Computed values

v2-sregTM gives In2NAs (P-4m2) (-1.6% biaxial strain in the (001) plane) a DOS near E_F (about ±0.2 eV) of 0.211 states/eV per atom and a Fermi velocity averaged over the Fermi surface of 3.026 10⁵ m/s.
r²SCAN gives Zr2Zn3Cs2S8 (P-1) a V/N of 27 Å³ per atom.
r²SCAN gives GaMoO4F (P4/nmm) (remark: without LO-TO splitting) an ω_max(Γ) of 999 cm⁻¹.
r²SCAN gives AgPd3Hf2 (P4mm) (-0.5% uniaxial strain along [001]) a min. optical phonon freq. at Γ (imag. as negative) of 77.17 cm⁻¹.
r²SCAN gives Cd6Te5Se (Cm) a conduction-band effective mass of 0.09 mₑ.
WC gives LiScPtSi (F-43m) (+2% biaxial strain in the (001) plane) a V/N of 15 Å³ per atom.
rigid-ion Morse (force field) gives TiAl2BaO6 (R-3) a min. optical phonon freq. at Γ (imag. as negative) of 77.40 cm⁻¹.
HSE06@PBE predicts that BiLiCs2Cl6 (Fm-3m) (on the lattice of Cs2LiYCl6) has a theoretical energy gap of 4.5 eV.
r²SCAN predicts that GaAl2W6C3 (Cm) has a volumetric mass density of 13.42 g/cm3, an average nearest-neighbor distance of 2.295 Å, a lattice parameter a of 5.068 Å, a b of 8.784 Å, a lattice parameter c of 7.220 Å and an interaxial angle β in the conventional cell of 103.5 deg.
GGA-PBEsol predicts that InSbS3 (Pnma) has a ⟨ε_∞⟩ of 10.35 and a long-wavelength refractive index n_∞ averaged over polarisation directions of 3.218.
HSE predicts that Pb2Cd2S3Te (R3m) has a theoretical smallest valence-to-conduction band gap at the same k-point of 1.521 eV.
r2SCAN+D3(BJ)+SOC gives Pt3Sb (P6_3/mmc) a V/N of 17 Å³ per atom.